Task: estimate the hybrid DFT (HSE06) result for the F<sub>O</sub>–La<sub>Hf</sub> pair in polar orthorhombic HfO<sub>2</sub> (#29) (charge +1, spin 1/2, on the O site with 3 Hf at a mean 2.10 Å, about C1 symmetry, nucleus: La with 7 O at 2.29 to 2.97 Å and 1 F at 2.46 Å, part of the defect, 2.31 Å from the atom with the most spin) (remark: a lower, rearranged state exists; the electron may be partly the host's own; the isotropic part lacks core polarization).
Answer: isotropic ¹³⁹La hyperfine coupling a 112 MHz and axial ¹³⁹La hyperfine coupling b (A∥ = a + 2b) 49.7 MHz

Q: What does HSE06-D3(BJ)//r²SCAN+rVV10 give for the reaction Ag* + Cl* + Hhfac(g) → Ag(hfac)* + HCl(g) at a top Ag atom (originally bonded to 4 Cl) on AgCl(100) facet (1.81 nm² surface cell) (remark: not checked against measurements; includes a rearrangement of the surface; the whole slab distorted, so it may not be the real surface)?
A: The reaction energy of the ligand's uptake is 1.10 eV.

Q: What does DD-PBE0 on HSE06 geometries give for the Ag<sub>Zn</sub>–F<sub>O</sub> pair in zincite (ZnO) (q = +1, S = 1/2, approximate Cs symmetry)?
A: The net spin on all the Ag atoms is 0.42 electrons, the net spin on all the F atoms is 0.00 electrons, the net spin on all the O atoms is 0.56 electrons and the net spin on all the Zn atoms is 0.02 electrons.

Q: What does ωB97M-V/SMD//B3LYP-D4 give for F⁻-induced Si–Si bond scission in the silicon model cluster SiH<sub>2</sub>(SiH<sub>3</sub>)–SiH<sub>3</sub> in water (associative attack at 1 molar etchant, with 4 more water molecules included explicitly) (remark: this method missed its lab check)?
A: The electronic energy of the reactant complex relative to the separated reactants is -28.0 kJ/mol, the electronic energy of the first transition state relative to the separated reactants (Si-F forms) is 5.9 kJ/mol, the electronic energy of the first intermediate relative to the separated reactants (adduct) is -9.7 kJ/mol, the electronic energy of the second transition state relative to the separated reactants (Si-O forms and Si-Si breaks) is 56.5 kJ/mol, the electronic energy of the second intermediate relative to the separated reactants (with the bond broken and a new group on the center) is 31.0 kJ/mol and the electronic energy of the third transition state relative to the separated reactants (2 H transfers) is 55.2 kJ/mol.

Task: estimate the r²SCAN+rVV10 result for the band of the C-N stretch of N bonded to C and Mo (mixed with the rock of CH3 bonded to C; skeletal bend at C bonded to three C and N; the lower in wavenumber of 2 such; one mode per cell) at the reacting site after the step O-H* + Mo(NtBu)2(NMe2)2 → O-Mo(NtBu)2(NMe2)* + HNMe2 on (101)-oriented alpha-cristobalite SiO<sub>2</sub> with 4.9 Q3 Si-OH surface sites per nm² (cell area 1.6 nm²) (remark: such values missed their lab check in r2SCAN+rVV10; the product may have lower forms).
Answer: harmonic wavenumber 1207 cm-1

Q: What does DFT (r2SCAN) give for the V_Ti–B complex in TiSi<sub>2</sub> (#63) (B with 3 Si and 3 Ti neighbors, host Si shifted off the regular lattice positions) (remark: rough, from a coarse k-mesh)?
A: The relaxation volume is -3.5 Å³.

Q: What does G0W0@ωB97X-D3(BJ)//ωB97X-D3(BJ) give for gaseous SiFCl2I (name: dichlorofluoroiodosilane)?
A: The binding energy of occupied level 1 (counted from the highest, with levels of like energy grouped) is 10.6 eV, the binding energy of occupied level 2 (counted from the highest, with levels of like energy grouped) is 12.3 eV, the binding energy of occupied level 3 (counted from the highest, with levels of like energy grouped) is 12.5 eV, the binding energy of occupied level 4 (counted from the highest, with levels of like energy grouped) is 12.9 eV, the binding energy of occupied level 5 (counted from the highest, with levels of like energy grouped) is 13.3 eV and the binding energy of occupied level 6 (counted from the highest, with levels of like energy grouped) is 14.0 eV.

Q: What does PBEsol ΔSCF on r²SCAN geometries give for N on B's site next to N on B's site in h-BN (P63/mmc) (at the measured lattice, charge 0, atom: N with 3 N at 1.46 to 1.52 Å, part of the defect) (remark: such values missed their lab check)?
A: The core-level N 1s binding-energy shift (relative to the perfect crystal) is 3.51 eV.

Q: What does hybrid DFT (HSE06) give for Hf_Si in the vicinity of the HfO<sub>2</sub>/Si(001) interface (1.3 Å into the Si from interface 2, the lower (001) face of Si against HfO2, at a site bonded to 4 Si) (remark: one site in one model)?
A: The net spin moment (charge state -2) is 0.00 μB, the length of the Hf atom's shortest bond, to O (charge state -2) is 2.158 Å and the intrinsic atomic orbital (IAO) charge of the Hf atom (charge state -2) is 0.90 e.

Task: estimate the binary-encounter-Bethe (BEB) theory on G0W0 levels//ωB97X-D3(BJ) result for gaseous Fe(CO)3 (name: tricarbonyliron) (remark: not checked against measurements).
Answer: electron-impact ionization rate coefficient (Maxwellian electrons, kT = 2 eV) 6.2e-16 m³/s, electron-impact ionization rate coefficient (Maxwellian electrons, kT = 3 eV) 3.4e-15 m³/s, electron-impact ionization rate coefficient (Maxwellian electrons, kT = 5 eV) 1.8e-14 m³/s and electron-impact ionization rate coefficient (Maxwellian electrons, kT = 10 eV) 8.5e-14 m³/s

Q: What does r²SCAN+rVV10//rev-vdW-DF2 give for the reaction Zr(CH3CH(CH2)CH3)Cp2Cl* → Zr(CH3C(CH2)CH3)Cp2Cl* + H* on Al-terminated D023-ZrAl3(110) (remark: this method puts whole depositions too far uphill)?
A: The reaction energy (each species adsorbed separately) is 0.02 eV.

Task: estimate the ωB97M-V//ωB97X-D3(BJ) result for the gas-phase protolysis AlH2(CH3) + H2 → AlH3 + CH4.
Answer: reaction enthalpy at 298 K -13.0 kJ/mol, Gibbs energy of reaction at 100 °C and 1 bar -10.5 kJ/mol, Gibbs energy of reaction at 200 °C and 1 bar -9.6 kJ/mol, Gibbs energy of reaction at 300 °C and 1 bar -8.4 kJ/mol and Gibbs energy of reaction at 400 °C and 1 bar -7.0 kJ/mol

Q: What does ωB97X-D3(BJ) give for the gas-phase protolysis Hf(N(CH3)2)4 + CH3CH(CH3)OH → Hf(CH3CH(CH3)O)(N(CH3)2)3 + HN(CH3)2?
A: The Hf-N distance (reacting bond in the first reactant) is 2.05 Å, the Hf-N Mayer bond order (reacting bond in the first reactant) is 1.04, the Hirshfeld charge on the Hf in the first reactant is 0.70 e, the H-O distance (reacting bond in the second reactant) is 0.96 Å and the H-O Mayer bond order (reacting bond in the second reactant) is 0.98.

Task: estimate the r²SCAN+rVV10 on rev-vdW-DF2 geometries result for an ordered monolayer of the thiol C6H6S (R-SH → RS* + H*, R = phenyl, H* on a surface anion) on unpassivated (110) face of rutile-structured SnO<sub>2</sub> (2-molecule cell, 3.11 molecules/nm²) (remark: not checked against measurements; sensitive to the slab's thickness).
Answer: reaction energy per molecule (from the uncoated surface and the gas, negative if favourable) -2.25 eV

Q: What does r²SCAN+rVV10 give for a short-circuited Pt(111)/Hf<sub>0.5</sub>Zr<sub>0.5</sub>O<sub>2</sub>(111)/Pt(111) capacitor with the film in the ferroelectric Pca2_1 phase (6 cation planes thick, ordered alloy, fcc Pt strained to fit the film, abrupt single-domain model, polarization counted from cubic fluorite, polarized from bottom to top, with one O vacancy just above cation plane 5 from the bottom (by its place in the cubic fluorite), on a site that is threefold in the bulk, one per 45 Å², neutral cell, planes counted from the interface that the polarization points away from) (remark: not checked against measurements; an electrode reconstructed; the vacancy moved to another sort of site, and these values are for that one)?
A: The mean cation Bader charge in cation plane 1 is 2.62 e, the mean cation Bader charge in cation plane 2 is 2.67 e, the mean cation Bader charge in cation plane 3 is 2.67 e, the mean cation Bader charge in cation plane 4 is 2.67 e, the mean cation Bader charge in cation plane 5 is 2.67 e and the mean cation Bader charge in cation plane 6 is 2.51 e.

Task: estimate the HISS result for a Ga vacancy near the interface of pseudomorphic Al0.5Ga0.5N on GaN(0001) (6.2 Å into the GaN from interface 1, the Ga face, (0001), of GaN against Al0.5Ga0.5N, at a site bonded to 4 N, Fermi level at the VBM of GaN, against α-Ga) (remark: one site in one model; a broken-symmetry spin state; a hybrid's energy for a metal is a doubtful reference; not checked against measurements).
Answer: formation energy (charge +1) 6.70 eV

Q: What does optB88-vdW//rev-vdW-DF2 give for H<sub>2</sub>(ads) → 2 H(ads) on the Mo(321) surface with a preadsorbed PhEt coverage of 1.8 nm⁻² (1.67 nm² cell, PhEt: ethylbenzene) (remark: the same calculation in rev-vdW-DF2 missed its lab check on clean surfaces' barriers; the clean surface's cell may differ in width)?
A: The energy of the transition state less that on the clean surface, both relative to the gas is 0.10 eV.

Task: estimate the DFT (r2SCAN) result for the 19 O atoms (those within 4 Å of the defect) at an O vacancy holding two H (charge 0; as two H on metals; the missing O was bonded to 3 Ga; nearest metals Ga at 1.9 Å, Ga at 2.3 Å, Ga at 2.4 Å, Ga at 2.9 Å and Ga at 3.0 Å) in a-InGaO (In:Ga = 1:2) (remark: not checked against measurements; a learned potential made the glass).
Answer: mean initial-state O 1s binding-energy shift (relative to the same atoms without the defect) -0.06 eV

Task: estimate the PBEsol on HSE06 geometries result for the Y<sub>Al</sub>–V<sub>Al</sub> pair in alpha-Al<sub>2</sub>O<sub>3</sub> (charge 0, spin 1/2, about C1 symmetry, nucleus: Al with 6 O at 1.86 to 1.97 Å, part of the defect, 3.64 Å from the atom with the most spin) (remark: a lower, rearranged state exists; the isotropic part lacks core polarization).
Answer: isotropic ²⁷Al hyperfine coupling a -1.09 MHz and axial ²⁷Al hyperfine coupling b (A∥ = a + 2b) 0.28 MHz

Task: estimate the LC-ωPBE-D3(BJ)/SMD//B3LYP-D4 result for the aqueous cleavage of the Si-N bond of SiF3-N(SiH3)2 (a cluster model of silicon nitride) by H2O2 (keeping its O-O bond) (3 further explicit waters, etchant at 1 mol/L, associative path) (remark: this method missed its lab check).
Answer: Gibbs energy of the reactant complex relative to the separated reactants (25 °C) 33.0 kJ/mol, Gibbs energy of the first transition state relative to the separated reactants (Si-O forms, 25 °C) 45.7 kJ/mol, Gibbs energy of the first intermediate relative to the separated reactants (adduct, 25 °C) 16.7 kJ/mol, Gibbs energy of the second transition state relative to the separated reactants (H transfer, 25 °C) 49.5 kJ/mol, Gibbs energy of the second intermediate relative to the separated reactants (adduct, 25 °C) 15.0 kJ/mol and Gibbs energy of the third transition state relative to the separated reactants (H transfer, 25 °C) 35.0 kJ/mol

Q: What does transition-state theory with Eckart tunneling on PBE0-D3(BJ)//ωB97X-D3(BJ) give for the gas-phase ligand exchange Pt(acac)2 + SiH2Cl2 → PtH(acac) + SiHCl2OC(CH3)(CHC(CH3)(O)) (acac: acetylacetonate) (remark: not checked against measurements)?
A: The log10 of the rate constant in cm³ molecule⁻¹ s⁻¹ (100 °C, high-pressure limit) is -28.8, the log10 of the rate constant in cm³ molecule⁻¹ s⁻¹ (200 °C, high-pressure limit) is -25.8, the log10 of the rate constant in cm³ molecule⁻¹ s⁻¹ (300 °C, high-pressure limit) is -23.9 and the log10 of the rate constant in cm³ molecule⁻¹ s⁻¹ (400 °C, high-pressure limit) is -22.5.

Q: What does hybrid DFT (HSE06) give for an N vacancy near the interface of Al2O3 on Al0.25Ga0.75N(0001) (0.9 Å into the Al0.25Ga0.75N from interface 2, the N face, (000-1), of Al0.25Ga0.75N against Al2O3, at a site bonded to 1 Al + 3 Ga) (remark: one site in one model)?
A: The net spin moment (charge state 0) is 1 μB, the shortest distance across the vacancy, Ga-Ga (charge state 0) is 2.82 Å and the largest Hirshfeld spin of one atom, on Ga (charge state 0) is 0.22 μB.

Q: What does RPBE//rev-vdW-DF2 give for MoCl<sub>5</sub> adsorbed on Si-terminated tetragonal MoSi<sub>2</sub>(112) precovered with 6.5 CH<sub>3</sub> per nm² (surface cell area 1.24 nm²) (remark: the same calculation in rev-vdW-DF2 missed its lab check on clean surfaces; the surface itself rearranges; includes a transfer of charge that depends on the cell, and is probably overstated; it may split as it lands; an adsorbed state may be short-lived; the layer has a lower arrangement that the search missed; may include a further rebuilding of the surface; it binds differently on the clean surface)?
A: The change in adsorption energy from the clean surface (positive if weaker) is 1.75 eV.

Q: What does LAK on r²SCAN geometries give for an O atom (bonded to 1 In, 1 Ga and 1 Zn; 2.55 Å from the defect) at an O vacancy (charge 0; the missing O was bonded to 1 In, 1 Ga and 1 Zn; nearest metals Ga at 1.5 Å, In at 1.8 Å, Zn at 2.5 Å, Ga at 3.3 Å and Ga at 3.5 Å) in amorphous In-Ga-Zn oxide (In:Ga:Zn = 1:4:1) (remark: such values missed their lab check; a learned potential made the glass)?
A: The quadrupole coupling C_Q of ¹⁷O is 4.44 MHz.

Task: estimate the hybrid DFT (HSE06) result for the Si<sub>Sb</sub> defect in cubic GaSb (most favourable atomic arrangement for each defect charge) (remark: not checked against measurements).
Answer: isotropic principal value of the elastic dipole (positive if it expands the crystal) (charge -1, Fermi level at the valence band top) -5.4 eV

Task: estimate the r²SCAN-D4//ωB97X-D3(BJ) result for the initial complex of InCl<sub>3</sub> with SiH(CH<sub>3</sub>)<sub>3</sub> on the gas-phase ligand-exchange pathway to InHCl<sub>2</sub> + SiCl(CH<sub>3</sub>)<sub>3</sub> (singlet state) (remark: not checked against measurements).
Answer: enthalpy at 298 K relative to the separated reactants -55.1 kJ/mol

Task: estimate the DD-RSH-CAM result for Cd on Ge's site in GeSi3 (P-4m2) (an ordered alloy) (remark: a charge may not be stable; may be too deep; this method missed its lab check).
Answer: transition level below conduction band (-1/-2) 0.13 eV

Task: estimate the TASK result for interstitial Si near the interface of SiO2 on Si3N4 (6.6 Å into the amorphous Si3N4 from interface 2, bonded to 4 N at charge +4, bonded to 1 H + 2 N + 1 Si at charge -2) (remark: one site in one model; includes a wider rearrangement of the stack; the defect moves or rebonds away from this site; not converged with the cell's size; its depth differs with its charge; the same calculation in HSE06 missed its lab check).
Answer: effective correlation energy U (charge -1) -0.51 eV

Task: estimate the RPBE//r²SCAN+rVV10 result for the etch reaction NiF2(s) + 2 HBr(g) → NiBr2(g) + 2 HF(g) of bulk solid NiF<sub>2</sub> (P42/mnm) (remark: only r2SCAN+rVV10 has a lab check's verdict).
Answer: overall reaction energy per atom removed 0.10 eV

Task: estimate the RPBE//rev-vdW-DF2 result for the reaction CO* → C* + O* on Si-terminated NbSi2(10-12) precovered with 11.7 O per nm² (surface cell area 1.53 nm²) (remark: the surface itself rearranges; the layer has a lower arrangement that the search missed; may include a further rebuilding of the surface).
Answer: reverse activation barrier from the separately adsorbed products 1.28 eV

Task: estimate the ωB97M-V/SMD//B3LYP-D4 result for the etch reaction of SiHF<sub>2</sub>-SiH<sub>3</sub> with NH<sub>4</sub>⁺/F⁻ (silicon cluster model, Si-Si bond breaking, aqueous) (3 extra explicit H2O, [preassociated etchant] = 1 M, associative mechanism) (remark: this method missed its lab check).
Answer: Gibbs energy of the reactant complex relative to the separated reactants (25 °C) 21.5 kJ/mol, Gibbs energy of the first transition state relative to the separated reactants (Si-F forms and Si-O forms, 25 °C) 51.5 kJ/mol, Gibbs energy of the first intermediate relative to the separated reactants (adduct, 25 °C) 12.0 kJ/mol, Gibbs energy of the second transition state relative to the separated reactants (Si-Si breaks, 25 °C) 52.4 kJ/mol, Gibbs energy of the second intermediate relative to the separated reactants (with the bond broken and a new group on the center, 25 °C) 34.4 kJ/mol and Gibbs energy of the product complex relative to the separated reactants (25 °C) -138.8 kJ/mol

Q: What does DFT (r2SCAN) give for an O atom (bonded to 3 Ga; 3.15 Å from the defect) (the lower in shift of 2 such) at an O vacancy holding two H (charge +2; as one H on metal and a hydroxyl; the missing O was bonded to 3 Ga; nearest metals Ga at 1.7 Å, Ga at 2.1 Å, Ga at 2.9 Å, Ga at 3.3 Å and Ga at 3.4 Å) in amorphous form of Ga<sub>2</sub>O<sub>3</sub> (remark: not checked against measurements; a learned potential made the glass; without the cell's charged background, about 0.2 eV higher per unit of positive charge; with the core hole its sign may differ)?
A: The initial-state O 1s binding-energy shift (relative to its element's mean in the defect-free film) is 0.04 eV and the initial-state O 1s binding-energy shift (relative to the same atom without the defect) is 0.18 eV.